Calculated properties

formula & symmetry & system & theory & result \\
\hline
Ge4SiC3 & R3m, #160 & - & r²SCAN & DOS near E_F (about ±0.2 eV) 0.245 states/eV per atom \\
AlSr3 & P4/mmm, #123 & - & r²SCAN & C13 13.83 GPa; C33 23.44 GPa; C44 13.60 GPa; v_L (polycrystal) 3.453 km s⁻¹; v_t (polycrystal) 2.031 km s⁻¹; elastic Debye temperature θ_D 191.1 K \\
ZrNiO3 & R-3, #148 & - & rigid-ion Morse (force field) & lowest zone-center optical phonon frequency (negative if imaginary) 152.6 cm⁻¹ \\
TiGeO4 & C2/m, #12 & ordered C2/m structure with 25% unlike-atom pairs & r²SCAN & optical transition energy (median) 7.427 eV \\
Rb2Cs4SbP & P-6m2, #187 & - & HSE06 & calculated band gap 0.52 eV \\
Ti2SiC & P63/mmc & - & PET-OMAD-S (machine-learned potential) & formation energy from the elements -0.90 eV per atom \\
Ga2Y2Sc3N7 & R3m, #160 & (0001) in-plane biaxial strain of -1.2% & PBEsol & electron effective mass m* 0.32 m0 \\
UPt2In & I4/mmm & +3% biaxial strain in the (001) plane, other dimensions held & r²SCAN & net spin moment 0.00 Bohr magnetons per atom \\
Pt2Re & I41/amd, #141 & - & PBEsol & average volume per atom 14.8 Å3/atom \\
Y4AsSb2Se & P2/m & - & HISS & DOS near E_F (about ±0.4 eV) 0.219 states/eV per atom \\
V3Mo4 & I4/mmm & - & PBEsol & DOS near E_F (about ±0.2 eV) 0.607 states/eV per atom \\
Zn2Fe4HfGe & P4/mmm, #123 & - & PBEsol+SOC & DOS near E_F (about ±0.2 eV) 0.948 states/eV per atom; largest atomic spin magnetic moment 1.588 Bohr magnetons; maximum absolute local orbital moment 0.058 Bohr magnetons \\